formula, system, theory, remark, base-10 logarithm of the high-pressure-limit probability of reaction per collision at 100 °C, base-10 logarithm of the high-pressure-limit probability of reaction per collision at 200 °C, base-10 logarithm of the high-pressure-limit probability of reaction per collision at 300 °C, base-10 logarithm of the high-pressure-limit probability of reaction per collision at 400 °C
the gas-phase protolysis TiF4 + PH3 → Ti(PH2)F3 + HF, -, transition-state theory with Eckart tunneling on ωB97M-V//ωB97X-D3(BJ), this method missed its lab check on rates, -27.0, -22.1, -18.9, -16.5
ligand-exchange pathway from SiHCl₃ + BBr₃ to SiBrCl₃ + BHBr₂ in the gas phase, -, transition-state theory with Eckart tunneling on ωB97M-V//ωB97X-D3(BJ), not checked against measurements, -20.6, -17.4, -15.4, -13.9
gas-phase conversion of W(CH₃)₆ to W(CH₃)₅Cl via protonolysis by HCl with release of CH₄, -, transition-state theory with Eckart tunneling on ωB97M-V//ωB97X-D3(BJ), this method missed its lab check on rates, -9.7, -8.7, -8.0, -7.5
the gas-phase silylation TaH3Cp2 + Si2H6 → TaH2(SiH3)Cp2 + SiH4, -, transition-state theory with Eckart tunneling on ωB97M-V//ωB97X-D3(BJ), not checked against measurements, -31.4, -25.9, -22.3, -19.8
the gas-phase ligand exchange NbCp(CO)4 + Al(CH3)3 → Nb(CH3)(CO)4 + Al(CH3)2Cp, -, transition-state theory with Eckart tunneling on ωB97M-V//ωB97X-D3(BJ), "not checked against measurements; part of the path wasn't followed, so the barrier may be higher", -33.5, -26.3, -22.7, -20.3
gas-phase protolysis Pt(CH3)3Cp + HCOOH → Pt(HCOO)(CH3)3 + CpH, -, transition-state theory with Eckart tunneling on ωB97M-V//ωB97X-D3(BJ), "this method missed its lab check on rates; part of the path wasn't followed, so the barrier may be higher", -16.4, -14.3, -12.9, -11.8
the gas-phase ligand exchange ReF6 + AlI3 → ReF5I + AlFI2, -, transition-state theory with Eckart tunneling on ωB97M-V//ωB97X-D3(BJ), "not checked against measurements; overstated, as the saddle lies below the reactants; strong spin-orbit coupling is left out", -6.4, -6.3, -6.2, -6.2
the gas-phase ligand exchange Ir(acac)(cod) + AlI3 → Ir(cod)I + Al(acac)I2, "acac: acetylacetonate, cod: 1,5-cyclooctadiene", transition-state theory with Eckart tunneling on ωB97M-V//ωB97X-D3(BJ), "not checked against measurements; overstated, as the saddle lies below the reactants; the pair may be trapped as a complex", 0.0, -0.1, -0.8, -1.7